Simulation summary

| Compound | Space group | System | Theory | Remark | Result | lab value |
|---|---|---|---|---|---|---|
| AuHgRbS2 | P2/c | 197Au Mössbauer spectrum | r²SCAN+rVV10 | - | quadrupole splitting (Au) -5.96 mm/s; field gradient Vzz (Au) -55.9 ×10²¹ V/m²; field gradient's asymmetry (Au) 0.19 | - |
| Au2AgIn | Pmmn | 197Au Mössbauer spectrum | r²SCAN | - | quadrupole splitting (Au) 0.15 mm/s; field gradient Vzz (Au) 1.32 ×10²¹ V/m²; field gradient's asymmetry (Au) 0.54 | - |
| Gd4CaON4 | I4/m | - | r²SCAN + SOC | - | orbital moments (spins along c, Gd) 0.012 μB; orbital moments (spins along a, Gd) 0.011 μB | - |
| amorphous N36Ti42Zr22 | - | - | r²SCAN | a learned potential made the glass | Young's modulus 164.591 GPa | - |
| PbFe2P4O14 | P-1 | - | r²SCAN + SOC | - | magnetic anisotropy constant 0.085 MJ/m³; magnetic anisotropy energy 0.069 meV per magnetic atom | - |
| Zn2HfSc | P4/mmm | - | r²SCAN | - | resistivity times mean free path along worst axis 18.3 ×10⁻¹⁶ Ω m² | - |
| DyTlSe2 | R-3m | Mn-on-Dy substitution (Mn_Dy), in the growth that favours it most | r²SCAN+rVV10 with HSE06 band edges | further charges may be stable | formation energy with Fermi level in mid gap -0.50 eV | - |
| Cu2IrBa | R-3m | - | r²SCAN | - | quadrupole coupling size (Ir) 365 MHz; highest NQR line (Ir) 183 MHz | - |
| Mn2TeSe3 | P-3m1 | - | r²SCAN + SOC | - | magnetic anisotropy field 18 T | - |
| AuLaSrTe3 | Pnma | 197Au Mössbauer spectrum | r²SCAN+rVV10 | - | quadrupole splitting (Au) -0.75 mm/s; field gradient Vzz (Au) -6.92 ×10²¹ V/m²; field gradient's asymmetry (Au) 0.35 | - |
| α-GeTe | R3m | - | AM05, Reuss's bound, as under hydrostatic pressure | - | bulk modulus 37 GPa | bulk modulus = 49.9 GPa |
| t-NbLaO4 | - | Nb self-interstitial (Nb_i), in the growth that favours it most | r²SCAN with HSE06 band edges | further charges may be stable | formation energy with Fermi level in mid gap 0.63 eV | - |
| MgEr on AlGaN2(10-10) | - | - | r²SCAN | - | interface energy -0.62 J/m² | - |
| C34H44 | P-1 | - | r²SCAN+rVV10 shifted to the HSE06 gap | - | direct absorption at 589 nm 4.9 per μm | - |
| Ge2As2Te5 | P-3m1 | - | HSE06 + SOC | - | undoped Seebeck coefficient (a, 900 K) -82 μV/K; undoped Seebeck coefficient (c, 900 K) 91 μV/K | - |
| CaZn3O4 | Cm | interstitial Zn, in the growth that favours it most | r²SCAN with HSE06 band edges | further charges may be stable | formation energy with Fermi level at valence band top (charge +1) -0.78 eV | - |